crystal; case; method; remark; barrier for reaching the tetragonal structure [meV per formula unit]
polar orthorhombic Hf₀.₅Zr₀.₅O₂ (space group 29) with cation-site Sr at 6.25% and compensating O vacancies on 3.12% of the O sublattice; biaxially strained (-2%) (001) film, single Hf₁₅Zr₁₅Sr₂O₆₂ SQS, coherent polarization reversal through the tetragonal structure; r²SCAN+rVV10; "not checked against measurements; the tetragonal structure is distorted; the reversed state isn't stable"; 36.7